Calculated properties

Task: estimate the GGA-PBEsol result for the band of the O-H stretch of OH bonded to two Zr (the higher in wavenumber of 2 such; one mode per cell) at the reacting site after the step O-H* + HfCl4 → O-HfCl3* + HCl on hydroxylated monoclinic ZrO2(-111), with 4.5 bridging OH per nm² (1.3 nm² cell) (remark: the product may have lower forms).
Answer: mean length of the stretching bonds 0.976 Å

Q: What does ωB97X-D3(BJ) give for gaseous GeClI⁻ (doublet, anion of: chloroiodogermylene)?
A: The zero-point energy is 0.037 eV.

Q: What does HSE give for oxygen vacancy in amorphous In–Ga–Zn–O (In:Ga:Zn = 3:1:1) (remark: a learned potential made the glass; probably too shallow; leaves out levels buried in the valence band; some of its traps are shallow in r2SCAN, and may ionise in a larger cell)?
A: The standard deviation over sites of the filled Kohn-Sham defect level (charge 0) is 0.44 eV.

Task: estimate the HSE06 on r2SCAN+rVV10 geometries result for ZrO$_2$:La (Pca2₁, La on 12.5% of cation sites, 3.12% of O sites vacant for charge balance), dopants filling adjacent (010) cation planes in turn (homogeneous switching via polar/spacer layer exchange, stress-free Zr$_{28}$La$_4$O$_{62}$ cell) (remark: not checked against measurements).
Answer: switching barrier 35.8 meV per formula unit

Task: estimate the scalar-relativistic r2SCAN result for a pair of neutral He and Ar atoms in vacuum (lowest electronic state obtained, classical binary collision, repulsive part of the potential only, helium on argon at rest, incident energy in the lab frame) (remark: this method missed its lab check on noble gases' repulsion below 80 eV).
Answer: nuclear stopping cross section (at 110 eV) 23.3 eV Å², nuclear stopping cross section (at 330 eV) 30.9 eV Å², nuclear stopping cross section (at 1100 eV) 34.7 eV Å² and nuclear stopping cross section (at 3301 eV) 30.2 eV Å²

Task: estimate the r²SCAN result for the V_Ni–F complex in cubic Ni-Al compound Ni$_3$Al [Pm-3m] (F adjacent to 1 Al and 2 Ni) (remark: run without spin, though r2SCAN would give the crystal moments).
Answer: shortest F-Al distance 1.86 Å, shortest F-Ni distance 2.11 Å and distance of F from the nearest ideal Ni site (a vacated one) 0.78 Å

Q: What does rev-vdW-DF2 give for 2-atom Cu cluster on α-cristobalite SiO$_2$(101) with 4.9 Cl per 100 Å² (most stable structure located, not reacted with the substrate) (remark: the same calculation in r2SCAN+rVV10 missed its lab check)?
A: The binding energy per atom against isolated adatoms (positive if bound) is 1.26 eV, the energy to detach one atom as an isolated adatom is 2.52 eV, the energy per atom relative to the bulk metal is 2.15 eV and the binding energy per atom against free atoms (positive if bound) is 1.45 eV.

Q: What does harmonic transition-state theory on rev-vdW-DF2 give for the reaction CH2* → CH* + H* on Al/Ir-terminated IrAl(110) (remark: this method missed its lab check on barriers)?
A: The log10 of the forward rate constant in s⁻¹ (200 °C) is 7.9, the log10 of the forward rate constant in s⁻¹ (300 °C) is 8.8, the log10 of the forward rate constant in s⁻¹ (400 °C) is 9.5 and the log10 of the backward rate constant in s⁻¹ (300 °C, per site at unit coverages) is 5.6.

Task: estimate the r2SCAN+rVV10 result for the reaction Cl* + H* → HCl(g) (recombinative desorption) at neighbouring atoms of two dimers in one row (Ge-Cl and Ge-H) on otherwise hydrogen-terminated Ge(001) 2x1 surface (slab model with a 2.56 nm² lateral cell).
Answer: zero-point correction to the reaction energy (to the separated products) -0.06 eV

Q: What does r2SCAN-D4//ωB97X-D3(BJ) give for the reaction Co(OAc)(g) + e⁻ → Co⁻(g) + OAc(g) (remark: not checked against measurements)?
A: The thermochemical threshold energy at 0 K is 2.62 eV.

Task: estimate the r²SCAN result for Si-site W at the commensurate tetragonal WSi$_2$(110)/TiN(111) heterointerface, Ti-terminated on the TiN side (antisite coverage of 1 per 0.71 nm², lattice matching 4:9 (surface cells), θ = 0.2°, ε(TiN) = 1.2%, 0.4%) (remark: not checked against measurements; an idealized interface, with no sites tried inside the TiN; the conductor would break within itself first).
Answer: free-surface segregation energy from a substitutional site in bulk WSi2 (negative if bound) (antisite atom on the WSi2 fracture surface) -3.50 eV

Q: What does ωB97M-V/SMD//B3LYP-D4 give for the aqueous cleavage of the Si-O bond of Si(CH3)3-OSi(OH)3 (a cluster model of a silylated oxide or low-k film) by HO2⁻ (keeping its O-O bond) (plus 3 explicit H2O, etchant conc. 1 M, proceeding associatively) (remark: this method missed its lab check)?
A: The electronic energy of the reactant complex relative to the separated reactants is -82.5 kJ/mol, the electronic energy of the first transition state relative to the separated reactants (Si-O forms) is -16.6 kJ/mol, the electronic energy of the intermediate relative to the separated reactants (adduct) is -22.3 kJ/mol, the electronic energy of the second transition state relative to the separated reactants (Si-O breaks) is -13.5 kJ/mol and the electronic energy of the product complex relative to the separated reactants is -58.3 kJ/mol.

Q: What does ωB97M-V//ωB97X-D3(BJ) give for gaseous IrOBr4 (name: tetrabromooxoiridium) (remark: spin-contaminated; lacks the spin-orbit correction)?
A: The Br 4p share of the orbital emptied by vertical ionization is 75 %, the Ir 5d share of the orbital emptied by vertical ionization is 18 %, the O 2p share of the orbital emptied by vertical ionization is 6 % and the root-mean-square radius of the orbital emptied by vertical ionization is 2.4 Å.

Q: What does harmonic transition-state theory on r2SCAN+rVV10//rev-vdW-DF2 give for the reaction TaF3* → TaF2* + F* on Si-terminated TaSi2(10-12) (remark: the same calculation in rev-vdW-DF2 missed its lab check on barriers)?
A: The log10 of the forward rate constant in s⁻¹ (200 °C) is 7.2, the log10 of the forward rate constant in s⁻¹ (300 °C) is 8.3, the log10 of the forward rate constant in s⁻¹ (400 °C) is 9.0, the log10 of the backward rate constant in s⁻¹ (300 °C, per site at unit coverages) is 6.5 and the log10 of the reaction probability per collision from the gas (300 °C) is 0.0.

Q: What does scalar-relativistic r2SCAN give for a pair of neutral Ga and Cd atoms in vacuum (pair potential normalized to the Coulomb repulsion of the bare nuclei, lowest electronic state obtained) (remark: not checked against measurements)?
A: The screening function (2.2 Å apart) is 4.25e-05, the screening function (2.4 Å apart) is -2.03e-05 and the screening function (2.6 Å apart) is -4.78e-05.

Task: estimate the r2SCAN on r2SCAN+rVV10 geometries result for an O vacancy at the 180° domain wall on (100) in polar orthorhombic (Pca2₁) HfO$_2$ (no sign change of the tetragonal X$_2$⁻ mode, polar layers in register, net charge +2, defect at fractional position (0.25, 0.75, 0.25) of the nonpolar parent, O site with CN = 3, wall area 51 Å² per defect, wall migration by the shift-inside path (O stays in its cation tetrahedron)) (remark: not checked against measurements; the defect changes its form as the wall passes; a layer can be half reversed, so the wall's places are only nominal; the wall slides freely from some places; the fixed cell favours places midway through a step; depends on the cell's width; a well on the path isn't counted; uncorrected for its images' field, which can attract the wall).
Answer: highest overall climb for the wall to pass the defect (easier direction) 0.905 eV and highest overall climb for the wall to pass the defect (harder direction) 0.914 eV

Q: What does PBEsol ΔSCF on r2SCAN geometries give for Cl$_{i}$-S$_{Si}$ in Si-I (charge +1, atom: S with 6 Si at 2.30 to 2.96 Å and 1 Cl at 2.63 Å, part of the defect) (remark: such values missed their lab check, which had only other elements; one k-point can split like atoms by about 0.3 eV; less sure, as charge may have moved towards the hole)?
A: The core-level S 2p binding-energy shift (relative to S on Si's site at charge 0) is 0.08 eV.

Task: estimate the GGA-PBEsol result for polar orthorhombic ZrO$_2$ (space group Pca2_1) with 3.12% of the cations replaced by Y and 3.12% by Ta (σ = 0, Zr$_{30}$YTaO$_{64}$ SQS (one configuration), homogeneous P reversal through P4_2/nmc) (remark: the same calculation in r2SCAN+rVV10 missed its lab check; real films switch at far lower fields).
Answer: intrinsic coercive field from the path's steepest slope (forward) 10.7 MV/cm and intrinsic coercive field from the path's steepest slope (backward) 10.4 MV/cm

Task: estimate the ωB97M-V/SMD//B3LYP-D4 result for the 1st TS of Ga-N scission in GaN wet etching (etchant H$_3$PO$_4$, water solvent, cluster model GaCl$_2$(H$_2$O)-NH$_2$) (3 further explicit waters, etchant at 1 mol/L, a path on which the metal first binds the new group; at this point: Ga-O forms).
Answer: Ga-N Wiberg bond order (bond to the leaving group) 0.50, intrinsic atomic orbital charge on the central Ga 1.05 e, intrinsic atomic orbital charge on the leaving N -0.78 e and Ga-O Wiberg bond order (forming bond) 0.15

Q: What does ωB97X-D3(BJ) give for the gas-phase reaction Mo(cyclo[CH2CHCHCHCHCHCH])(CO)2 + SiF(OH)(OSiH3)2 → MoH(cyclo[CH2CHCHCHCHCHCH])(OSiF(OSiH3)2)(CO)2 (second reactant: a molecular model of a silanol beside a fluoride; surface modeled: silica)?
A: The Hirshfeld charge on the Mo in the first reactant is 0.37 e, the H-O distance (reacting bond in the second reactant) is 0.96 Å and the H-O Mayer bond order (reacting bond in the second reactant) is 0.93.

Q: What does LAK + Boltzmann transport with a constant mean free path give for orthorhombic Ba-Cd-Bi compound Ba$_2$Cd$_3$Bi$_4$ [Cmce] (r²SCAN geometry, a < c < b setting) (remark: not checked against measurements; without dispersion, so weakly bound layers or chains may lie too far apart)?
A: The transverse orbital magnetoresistance Δρ/ρ (averaged over three axes, with field times mean free path at 100 T nm) is 3.7 %, the transverse orbital magnetoresistance Δρ/ρ (averaged over three axes, with field times mean free path at 1000 T nm) is 93 %, the longitudinal orbital magnetoresistance Δρ/ρ (averaged over three axes, with field times mean free path at 100 T nm) is 2.1 % and the longitudinal orbital magnetoresistance Δρ/ρ (averaged over three axes, with field times mean free path at 1000 T nm) is 35 %.

Task: estimate the LDA result for (Zn, W)-codoped w-AlN with Zn on 12.5% and W on 4.17% of cation sites (relaxed lattice parameters and positions (zero stress), one Al$_{40}$Zn$_6$W$_2$N$_{48}$ SQS, no configurational averaging).
Answer: longitudinal sound speed along c at open circuit 9.10 km/s

Q: What does r²SCAN give for the asymmetric 48.2° grain boundary (5 -7 1)/(-1 -1 1) (Σ15) in L12 Zr3Al?
A: The excess volume per area is 0.13 Å, the shortest Al-Al distance is 2.64 Å, the shortest Al-Zr distance is 2.78 Å and the shortest Zr-Zr distance is 2.77 Å.

Q: What does GGA-PBEsol give for the band of the O-H stretch of hydrogen-bonded OH bonded to Al (one mode per cell) on AlN(0001), with OH on three in four of the top Al atoms and H2O on the rest (1.0 nm² cell) (remark: not checked against measurements; the slab has an unscreened polarization field; rough, from few k-points)?
A: The infrared intensity (per cell, summed over both in-plane directions) is 400 km/mol.